DFT results

amorphous SiO2 surface bearing 4.1 OH groups per nm², reaction O-SiH2I* + H2O → O-SiH2(OH)* + HI (co-reactant's ligand exchange; following O-H* + SiH2I2 → O-SiH2I* + HI; the grafted Si is bonded to one O of the surface), 1.45 nm² surface cell by rev-vdW-DF2//r2SCAN+rVV10 (remark: not checked against measurements; one patch of a glass that a learned potential made) => ΔE_ads before reaction (negative if bound) -0.51 eV, E_rxn (separated products vs. separated reactants) -0.28 eV, reaction energy from separated reactants to adsorbed products, before desorption -0.65 eV, E_des (product) 0.37 eV